Calculated properties

orthorhombic intermetallic Hf2V5Ni3 in Pmma, no. 51 | r2SCAN | enthalpy of formation: -0.21 eV/atom
monoclinic NaCaY2Mn2Zr2O12 in Cc, no. 9 | r2SCAN | enthalpy of formation: -3.12 eV/atom
Mn3Te2Cl4 in P21/c | r2SCAN+rVV10 | enthalpy of formation: -1.17 eV/atom
tetragonal hafnium(IV) oxide in P42/nmc, no. 137 | r2SCAN | enthalpy of formation: -3.75 eV/atom; vs expt.: HfO2 (phase not stated): formation enthalpy = -3.85 eV/atom
tetragonal Na4CdOF4 in I4/mmm, no. 139 | r2SCAN | enthalpy of formation: -2.62 eV/atom
orthorhombic Ge2S3 in Cmcm, no. 63 | r2SCAN+rVV10 | enthalpy of formation: -0.35 eV/atom
hexagonal mercury nickel oxide (HgNi4O5) in P63/mmc, no. 194 | r2SCAN+U | enthalpy of formation: -1.06 eV/atom
trigonal niobium carbide (Nb8C) in P-3m1, no. 164 | r2SCAN | enthalpy of formation: 0.02 eV/atom
triclinic niobium ruthenium sulfide (NbRuS4) in P-1, no. 2 | r2SCAN+rVV10 | enthalpy of formation: -0.91 eV/atom
tetragonal LiMn4Ir2Pt4Cu in P4/mmm, no. 123 | r2SCAN | enthalpy of formation: -0.39 eV/atom
orthorhombic thallium gold oxide (TlAuO2) in Cmcm, no. 63 | r2SCAN | enthalpy of formation: -0.40 eV/atom
tetragonal intermetallic Nb5Co3 in P4/mmm, no. 123 | r2SCAN | enthalpy of formation: -0.05 eV/atom
orthorhombic CuRu2OI6 in Immm, no. 71 | r2SCAN+rVV10 | enthalpy of formation: -0.15 eV/atom
orthorhombic intermetallic YV5Co3 in Pmm2, no. 25 | r2SCAN | enthalpy of formation: -0.08 eV/atom
cubic intermetallic Mo3Fe in Pm-3n, no. 223 | r2SCAN | enthalpy of formation: 0.09 eV/atom
Sc3ZrO5N in I212121 | r2SCAN+rVV10 | enthalpy of formation: -3.53 eV/atom
HfAgSn2 in I-4m2 | r2SCAN | enthalpy of formation: -0.10 eV/atom
trigonal SbTe2 in P-3m1, no. 164, no spin | r2SCAN+rVV10 | enthalpy of formation: -0.04 eV/atom
trigonal silver ruthenium chloride (Ag3RuCl6) in P-31c, no. 163 | r2SCAN+rVV10 | enthalpy of formation: -0.70 eV/atom
tetragonal yttrium scandium germanide (YSc2Ge) in I4/mcm, no. 140 | r2SCAN | enthalpy of formation: -0.38 eV/atom
NaPdZn in I4/mmm | r2SCAN | enthalpy of formation: -0.25 eV/atom
trigonal calcium titanium fluoride (Ca2TiF6) in P-31m, no. 162 | r2SCAN+U | enthalpy of formation: -3.82 eV/atom
monoclinic barium cobalt ruthenium oxide (BaCo4RuO7) in Cc, no. 9 | r2SCAN+U | enthalpy of formation: -1.54 eV/atom
trigonal As5F3 in P-3, no. 147 | r2SCAN+rVV10 | enthalpy of formation: -1.11 eV/atom
In2HfTi2Mo4S14 in P312 | PBEsol | enthalpy of formation: -1.04 eV/atom
monoclinic rubidium ferrite in P21/c, no. 14 | r2SCAN+U | enthalpy of formation: -1.78 eV/atom
TlYbZnCl7 in P-1 | r2SCAN | enthalpy of formation: -1.62 eV/atom
Sr3GaO2 in P21/m | r2SCAN | enthalpy of formation: -1.97 eV/atom
Nb4Cr3Cu3 in P4/mmm | r2SCAN | enthalpy of formation: 0.35 eV/atom
tetragonal potassium copper molybdenum sulfide (KCuMoS4) in I-4, no. 82 | r2SCAN | enthalpy of formation: -0.84 eV/atom
orthorhombic intermetallic Tc4Os3Al in Pmma, no. 51 | r2SCAN | enthalpy of formation: -0.13 eV/atom
LiIn2Si2N5 in Cmc21 | r2SCAN | enthalpy of formation: -0.78 eV/atom